CH₃O* → HCHO* + H* on Ni/Si-terminated NiSi(111) / rev-vdW-DF2 (remark: not checked against measurements) / reaction energy with each species adsorbed separately: -0.13 eV
the reaction BH2N(C(CH3)(NCH3))(CH3)* → Me-amd* + BH2* on Ru(10-11), Me-amd: N,N'-dimethylacetamidinate / RPBE//rev-vdW-DF2 (remark: not checked against measurements) / reaction energy with each species adsorbed separately: -0.07 eV
amorphous SiO₂ with 4.1 OH/nm², reaction [CH3O3S]* + Ru(EtCp)2 → EtCp* + [CH3O3S]Ru(EtCp) (Ru(EtCp)2 = bis(ethylcyclopentadienyl)ruthenium) at a full inhibitor layer of methanesulfonic acid (bound by MeSO3H + OH* → CH3SO3* + H2O; 3.4 per nm²), 1.45 nm² supercell / optB88-vdW//r2SCAN+rVV10 (remark: not checked against measurements; one patch of a glass that a learned potential made; the slab has a lower form) / reaction energy before product desorption, relative to the separated reactants: 1.54 eV / reaction energy between isolated reactants and isolated products: 2.52 eV
reaction MoCp2Cl* → MoCp2* + Cl* on Mo(110) / RPBE//rev-vdW-DF2 (remark: this method puts whole depositions too far uphill) / reaction energy with each species adsorbed separately: -0.73 eV
amorphous Si3N4 with 4.3 NH2 and 4.3 NH per nm², reaction C3H7Cl2Si* + H2 → C3H8Cl2Si + H* at a full inhibitor layer of trichloro(propyl)silane (bound by Si(nPr)Cl3 + H* → SiC3H7Cl2* + HCl; 2.6 per nm²), 1.16 nm² cell / ωB97M-V//r2SCAN+rVV10 (remark: r2SCAN+rVV10 missed its lab check on layers' densities and losses; its edge-sharing tetrahedra may be unusually reactive; one patch of a glass that a learned potential made; the slab has a lower form) / reaction energy before product desorption, relative to the separated reactants: 0.59 eV / reaction energy between isolated reactants and isolated products: 1.33 eV / energy cost of desorbing the volatile by-product: 0.74 eV
clean TiN(100), reaction SiMe3(NHSiMe3) → C6H18NSi2* + H* (by C-H scission, with the H going to the surface's N; SiMe3(NHSiMe3) = hexamethyldisilazane), 1.16 nm² supercell / RPBE//r2SCAN+rVV10 (remark: not checked against measurements) / reaction energy before product desorption, relative to the separated reactants: 2.11 eV
CH₃NH* → CH₂NH* + H* on Al/Co-terminated CoAl(110) / rev-vdW-DF2 (remark: not checked against measurements) / reaction energy with each species adsorbed separately: -0.64 eV
the reaction CH2C(CH2)O* + O* → CH2C(CH)O* + OH* on Cu(111) / optB88-vdW//rev-vdW-DF2 (remark: not checked against measurements) / reaction energy with each species adsorbed separately: 0.55 eV
CH₃C(CH₃)NC(CH₃)N* → CH₃C(CH₃)N* + CH₃CN* on Co/Si-terminated CoSi(100) / RPBE//rev-vdW-DF2 (remark: not checked against measurements) / reaction energy with each species adsorbed separately: -0.57 eV
the reaction Al(N(CH3)2)2Cl* → Al(N(CH3)2)2* + Cl* on Al-terminated Al3Ta(110) / optB88-vdW//rev-vdW-DF2 (remark: this method puts whole depositions too far uphill) / reaction energy with each species adsorbed separately: 0.69 eV
hydroxyl-covered (0001) face of hexagonal La₂O₃ with an areal density of 10.0 OH nm⁻², reaction OH* + MeSO3H → O3SMe* + H2O (surface group's replacement), 1.20 nm² surface cell / HSE06-D3(BJ)//r2SCAN+rVV10 (remark: not checked against measurements) / energy of the separated products relative to the separated reactants, at the best site found: -1.93 eV
surface reaction BF₃_ads → BF₂_ads + F_ads on single-crystal W(110) / RPBE//rev-vdW-DF2 (remark: not checked against measurements) / reaction energy with each species adsorbed separately: 0.09 eV